DFT results

| formula | symmetry | case | theory | remark | result |
|---|---|---|---|---|---|
| monoclinic Co4As3PS4 | Cm | - | PET-OMat-S (machine-learned potential) | - | isotropic shear modulus μ (Hill approximation) 88.67 GPa; E_Hill 218.2 GPa; highest phonon frequency at q = 0 for the cell used in the calculation 382.4 cm^-1; CoPS–CoAsS mixing energy (Pmn21 endmembers as reference) 7.224 meV atom⁻¹; Poisson's ratio (Voigt–Reuss–Hill average) 0.230; longitudinal sound speed in the polycrystalline material 6.569 km s⁻¹ |
| hexagonal ZrCr6P4 | P-6m2 | - | DFT-PBEsol | - | lattice constant a 7.003 Å; c lattice constant 3.161 Å; crystal density 6.520 g/cm³; average nearest-neighbor distance ⟨dNN⟩ 2.340 Å; average distance between Cr and its 4 nearest neighbours 2.312 Å |
| orthorhombic Co3Pd2Ni3 | Pmmm | - | DFT (r2SCAN) | - | lattice constant a 3.677 Å; length of lattice vector b 3.721 Å; c lattice constant 6.979 Å; crystal density 9.836 g/cm³; average nearest-neighbor distance ⟨dNN⟩ 2.525 Å; average distance between Pd and its 12 nearest neighbours 2.567 Å |
| rhombohedral V2Te3 | R-3c | neutral Te-on-vanadium antisite, 30 atoms per supercell | DFT (r2SCAN) | - | N(E) within ~0.4 eV of EF 0.690 states/eV per atom; spin polarization ratio near the Fermi energy 2.94 %; total spin magnetic moment of the cell 2.303 Bohr magnetons; largest atomic spin magnetic moment 2.320 Bohr magnetons |
| orthorhombic RbO2Cl | Cmcm | - | hybrid DFT (HSE06) | - | theoretical E_gap 4.45 eV |
| orthorhombic Hf4Ni4Bi3Sb | Fmm2 | - | rVV10 | - | ΔHf -0.36 eV per atom |
| monoclinic Ag3Pt2Cu3 | C2/m | - | DFT (r2SCAN) | - | average distance between Pt and its 12 nearest neighbours 2.755 Å; average distance between Ag and its 12 nearest neighbours 2.755 Å |
| cubic BaSrPdAg | F-43m | neutral Sr vacancy, 32 atoms per supercell | DFT (r2SCAN) | - | average outward relaxation of the first-neighbor shell around the defect 0.248 Å; maximum atomic displacement in the host lattice 0.276 Å |
| (110)-oriented orthorhombic Fr2Se3 surface | Cmc21 | 13.0 Å thick layer | hybrid DFT (HSE06) | - | theoretical smallest valence-to-conduction band gap at the same k-point 2.039 eV |
| tetragonal Sr4BiP2 | I-42d | Si substituting for Bi, 1 in every 4 substituted | DFT (r2SCAN) | - | lattice constant a 9.578 Å; c lattice constant 9.451 Å; average distance from the dopant site to its 8 nearest neighbors 3.351 Å; ΔV_atom/V_atom -1.589 % |
| cubic Ca6SiGeO2 | Fm-3m | - | MACE-MPA-0+D3(BJ) (machine-learned potential) | - | θD from elastic constants 474.7 K |
| NiAs-type PtSn | - | Lu substituting for Pt, 1 in every 16 substituted | SCAN+rVV10 | doubtful: it includes the strain energy of another functional's geometry | substitutional energy 1.27 eV |